Computed values

According to PBEsol, Mg3Y2Sc [P4/mmm] has a lowest Γ-point phonon frequency excluding acoustic modes (imaginary reported as negative) of 90.31 cm⁻¹. At the r2SCAN level, tetragonal lanthanum niobate shows a lowest Γ-point phonon frequency excluding acoustic modes (imaginary reported as negative) of 88.15 cm⁻¹. According to PBEsol, CaLaNiCu [Amm2] has a lowest Γ-point phonon frequency excluding acoustic modes (imaginary reported as negative) of 86.17 cm⁻¹. At the PBEsol level, Au3VSe4 [P-43m] (+1.5% equibiaxial strain in (110), other strain components zero) shows a lowest Γ-point phonon frequency excluding acoustic modes (imaginary reported as negative) of 33.25 cm⁻¹. According to PBEsol, Cu2HgGeS2Te2 [Fmm2] ((010) biaxial strain, ε = +1.6%) has a lowest Γ-point phonon frequency excluding acoustic modes (imaginary reported as negative) of 23.44 cm⁻¹. At the SevenNet-0+D3(BJ) (machine-learned potential) level, SnSiO4 [Pnc2] shows a lowest Γ-point phonon frequency excluding acoustic modes (imaginary reported as negative) of 92.25 cm⁻¹. At the PBEsol level, RhPt2Zn [Cmmm] ((001) biaxial strain, ε = -3%) shows a lowest Γ-point phonon frequency excluding acoustic modes (imaginary reported as negative) of 75.03 cm⁻¹. At the HSE06 level, BaOsO3 [Pm-3m] (pressure: 4 GPa) shows a lowest Γ-point phonon frequency excluding acoustic modes (imaginary reported as negative) of 132.2 cm⁻¹. According to r2SCAN+D3(BJ), V3S2 [I4/mmm] (pressure: 6 GPa) has a lowest Γ-point phonon frequency excluding acoustic modes (imaginary reported as negative) of 109.0 cm⁻¹. At the r2SCAN+rVV10 level, SnMoS4 [Cm] shows a lowest Γ-point phonon frequency excluding acoustic modes (imaginary reported as negative) of 57.41 cm⁻¹. According to r2SCAN, Ba3P2O2Se6 [P-3m1] (+1.5% equibiaxial strain in (0001), other strain components zero) has a lowest Γ-point phonon frequency excluding acoustic modes (imaginary reported as negative) of -35.18 cm⁻¹, an ε∞ (isotropic average) of 4.485 and a directionally averaged long-wavelength refractive index of 2.118. At the r2SCAN+D3(BJ) level, AsSeCl [P21/m] shows a lowest Γ-point phonon frequency excluding acoustic modes (imaginary reported as negative) of 16.13 cm⁻¹. At the r2SCAN level, MgRhCuSn [F-43m] shows a lowest Γ-point phonon frequency excluding acoustic modes (imaginary reported as negative) of 103.1 cm⁻¹. At the PET-OMAD-S (machine-learned potential) level, AuAlS2 [I-42d] shows a lowest Γ-point phonon frequency excluding acoustic modes (imaginary reported as negative) of -41.08 cm⁻¹. According to SevenNet-0 (machine-learned potential), Mo2PtNi [Pmm2] has a lowest Γ-point phonon frequency excluding acoustic modes (imaginary reported as negative) of 70.30 cm⁻¹. At the r2SCAN level, Cd2Mg5O7 [R3m] shows a lowest Γ-point phonon frequency excluding acoustic modes (imaginary reported as negative) of 33.35 cm⁻¹, an ε∞ (isotropic average) of 3.454 and a directionally averaged long-wavelength refractive index of 1.858. According to r2SCAN, Ge3Si2C [P3m1] ((10-10) biaxial strain, ε = +0.5%) has a lowest Γ-point phonon frequency excluding acoustic modes (imaginary reported as negative) of 77.50 cm⁻¹. At the HSE06 level, RuPtO4 [Cmmm] ((001) biaxial strain, ε = -1.2%) (remark: doubtful: the run may have ended in a false, metastable or unconverged electronic or spin state) shows a lowest Γ-point phonon frequency excluding acoustic modes (imaginary reported as negative) of -1235 cm⁻¹. According to r2SCAN+rVV10, Sn3Se3S2Te [P1] has a lowest Γ-point phonon frequency excluding acoustic modes (imaginary reported as negative) of 62.32 cm⁻¹. According to HSE06, Sr2PdPtAs2 [Pc] has a lowest Γ-point phonon frequency excluding acoustic modes (imaginary reported as negative) of 63.88 cm⁻¹. According to PBEsol, D022 Pd3In (+2.25% uniaxial deformation along [110], cell otherwise fixed) has a lowest Γ-point phonon frequency excluding acoustic modes (imaginary reported as negative) of 130.5 cm⁻¹. At the r2SCAN level, Sr2Ni2Si5Ge [Amm2] (pressure: 2 GPa) shows a lowest Γ-point phonon frequency excluding acoustic modes (imaginary reported as negative) of 111.7 cm⁻¹. At the r2SCAN level, Cr3N [P6322] shows a lowest Γ-point phonon frequency excluding acoustic modes (imaginary reported as negative) of 133.9 cm⁻¹. At the HSE06 level, W3Rh2Pt [P4/mmm] shows a lowest Γ-point phonon frequency excluding acoustic modes (imaginary reported as negative) of 82.41 cm⁻¹.